Calculated properties

## AgInS<sub>2</sub> in Fd-3m, (311) slab
r2SCAN results
remark: perhaps lowered by a distortion
surface energy γ: 0.43 J m-2

## ScZrN2 in R-3m
r2SCAN with the coupling to phonons results
electronic specific heat coefficient γ calculated with r2SCAN: 3.46 mJ/(mol K²)

## CsGaP<sub>2</sub> in P2<sub>1</sub>2<sub>1</sub>2<sub>1</sub>
derived from AMSET without the carriers' screening of phonons (r2SCAN's bands fitted to HSE06's, with spin-orbit coupling), and from the phonons' Boltzmann equation (r2SCAN) results
p-type zT_max at 900 K with κ<sub>lat</sub> extrapolated from 300 K: 1.44

## Hf3TaC4 in Pm-3m
r2SCAN results
V/N: 12.1 A^3/atom

## CuCd3AlTe5 in C2221
r2SCAN+rVV10 results
V/N: 31.4 A^3/atom

## Lu<sub>2</sub>ZnS<sub>4</sub> in Fd-3m
DD-RSH-CAM with spin-orbit coupling results
calculated E<sub>gap</sub>: 2.12 eV
measured: Lu2ZnS4 (olivine type, Pnma): band gap = 3.7 eV

## W<sub>2</sub>CuGaAl<sub>4</sub> in P222<sub>1</sub>
r2SCAN results
net magnetic moment μ: 0.00 μ_B/atom

## RbErBeCl<sub>6</sub> in P3
HSE06 results
remark: 4f levels left out
calculated E<sub>g</sub>^dir: 6.28 eV

## Be<sub>2</sub>AlF<sub>7</sub> in P312, (20-21) slab
r2SCAN results
surface energy γ: 0.71 J m-2

## chalcopyrite LiInTe<sub>2</sub> in I-42d
r2SCAN results
B<sub>0</sub>: 26 GPa

## ZnBe<sub>2</sub>O<sub>3</sub> in Cmc2<sub>1</sub>, temperature: 300
r2SCAN results
r2SCAN Boltzmann-transport lattice thermal conductivity κ<sub>l</sub> along the best-conducting direction at room temperature: 34.13 W m-1 K-1
directionally averaged lattice thermal conductivity κ<sub>l</sub> at room temperature for a monoisotopic composition (Peierls–Boltzmann equation, r2SCAN): 32.97 W m-1 K-1
τ<sub>4ph</sub>⁻¹/τ<sub>tot</sub>⁻¹ for heat-carrying modes (r2SCAN-BTE, T = 300 K): 4.4 %
phonon MFP at 50% of cumulative κ<sub>L</sub> at room temperature from the Boltzmann transport equation with r2SCAN: 293.0 nm
κ<sub>lat</sub> along the a axis at room temperature from the phonon Boltzmann equation in r2SCAN: 28.74 W m-1 K-1
lattice thermal conductivity along the b axis at room temperature (BTE, r2SCAN): 32.36 W m-1 K-1

## Rb3As9P2 in Pbcn
r2SCAN+rVV10 results
V/N: 31.5 A^3/atom